Computed values

DFT (PBEsol) run on ScAlO3 (C2/m), (001) slab, 12.8 Å thin film finished: ionization energy = 6.11 eV